Calculated properties

(001) TaVSi surface in Pnma, 3.9 Å thick film / HSE06 (remark: doubtful: it includes the strain energy of another functional's geometry) / surface energy γ: 3.11 J/m²
(010) Au5Cu surface in Amm2, 8.5 Å thick film / r²SCAN / surface energy γ: 1.07 J/m²
rhombohedral LaGaO3 in R-3c, Y substituting for La, 1 in 6 / MACE-MPA-0 (machine-learned potential) / substitution energy E_sub: 0.30 eV
LaSc2Zn in P4/mmm, Lu-for-Sc substitution (Lu_Sc), 1 of 16 replaced / PET-OMat-S (machine-learned potential) / substitution energy E_sub: -0.03 eV
stannite-type Cu2ZnSiTe4, Se-for-Si substitution (Se_Si), 1 of 4 replaced / r²SCAN / a-axis length: 6.005 Å / c: 11.99 Å / average of the 4 shortest interatomic distances from the doping site: 2.810 Å / per-atom volume change ΔV/V0: 1.672 %
NbSi2C3 in Cm, B-for-C substitution (B_C) (next to 2 Nb and 2 Si), 1 of 15 replaced / TM / substitution energy E_sub: 0.61 eV
Cd2ZnSeTe2 in I-4m2 / PET-MAD-S 1.6 (machine-learned potential) / bulk modulus: 44 GPa
LaNiBi in F-43m, neutral vacancy on the Bi sublattice (V_Bi), cell size N_atoms = 24 / LDA (remark: doubtful) / total spin magnetic moment of the cell: 0.362 μB / largest on-site spin moment: 0.041 μB
(100) GaAl4PAs4 surface in Imm2, 4.0 Å thick film / r²SCAN / E_vac − E_CBM: 3.57 eV
Cs2ZnS2 in Ibam / mBEEF / calculated widest gap in the density of states around EF: 3.554 eV / calculated energy gap between occupied and unoccupied states: 3.554 eV
K2GeF6 in Fm-3m, (110) surface, 8.7 Å film / HSE06 / ⟨dNN⟩: 2.027 Å / film thickness (nucleus to nucleus): 8.212 Å / shortest interatomic distance d_min: 1.781 Å
(10-10) Sc3Ru3Ge2Si surface in P-62m, 17.9 Å thick film / WC / average DOS within approximately ±0.2 eV of the Fermi level: 0.436 states/eV per atom
AgAl7 in P4/mmm, neutral vacancy on the Ag sublattice (V_Ag), cell size N_atoms = 32 / r2SCAN+D3(BJ)+SOC (remark: doubtful) / average DOS within approximately ±0.4 eV of the Fermi level: 0.348 states/eV per atom
In8Te4Se3S in P3m1, neutral S interstitial, 48-atom cell / HSE06+D3(BJ) / calculated widest gap in the density of states around EF: 0.462 eV / calculated energy gap between occupied and unoccupied states: 0.462 eV
indium sulphide in Cm, neutral vacancy on the In sublattice (V_In), cell size N_atoms = 35 / r²SCAN / total spin magnetic moment of the cell: 1 μB / largest on-site spin moment: 0.379 μB
Cd3Zn2S2Te3 in Imm2 / r2SCAN+rVV10 / hole effective mass (harmonic mean over directions): 0.278 mₑ
(11-20) ScAl2 surface in P6/mmm, 13.4 Å thick film / GGA-PBEsol / work function: 4.36 eV
(110) ScVAu4 surface in P4/mmm, 9.7 Å thick film / r²SCAN (remark: doubtful) / spin polarization ratio near the Fermi energy: -3.38 %
La5YIn6 in Immm, (001) surface, 8.2 Å film / WC / work function: 2.62 eV
Mn3Fe2Ge3 in P6_3/mcm / rMS-RPBEl / calculated band gap Eg: 0.00 eV
CoCu5Sn6 in R-3 / GGA-PBEsol / average DOS within approximately ±0.4 eV of the Fermi level: 0.459 states/eV per atom
PtSSe in Pm, sheet, 1 layer / r2SCAN+D3(BJ) / ionisation energy: 6.13 eV
Ca3Ni7B2 in C2/m, Co-for-Ni substitution (Co_Ni) (12-fold site), 1 of 21 replaced / r²SCAN / substitution energy E_sub: 0.67 eV
(11-20) CaLaRh4In2 surface in P-6m2, 6.8 Å thick film / r²SCAN / average DOS within approximately ±0.2 eV of the Fermi level: 0.912 states/eV per atom
germanium disulphide in I-42d, Br-for-S substitution (Br_S), 1 of 32 replaced / LDA / total spin magnetic moment of the cell: 1 μB / largest on-site spin moment: 0.165 μB
(010) CuSnSbSe3 surface in P2_1/m, 8.0 Å thick film / r²SCAN / ionisation energy: 5.02 eV
Ti3TaC2As2 in P3m1, N-for-C substitution (N_C) (next to 6 Ti), 1 of 8 replaced / GGA-PBEsol / substitution energy E_sub: -1.92 eV
Ca3Mg4Ge4 in C2/m, Sb-for-Ge substitution (Sb_Ge) (6-fold site), 1 of 12 replaced / r²SCAN / substitution energy E_sub: -0.13 eV
Nb2In5, (100) thin film, roughly 10 angstroms thick / HSE06 / work function: 4.04 eV
ferroelectric lithium metatantalate / HSE06 / calculated widest gap in the density of states around EF: 5.414 eV / calculated energy gap between occupied and unoccupied states: 5.414 eV; vs experimental value: band gap 4.7 eV
AgTeF6 in Fm-3m / GGA-PBEsol / E_f: -1.75 eV/atom
Ba2SrReO6 in C2/m / HSE06 / average DOS within approximately ±0.2 eV of the Fermi level: 0.443 states/eV per atom